First-principles data

We ran HSE06 on a Si substitutional on N (next to 2 Ga and 4 Sc) in Sc3GaN4 in Cmmm, #65 (25% Si) and found that its calculated gap between filled and empty levels is 0.000 eV.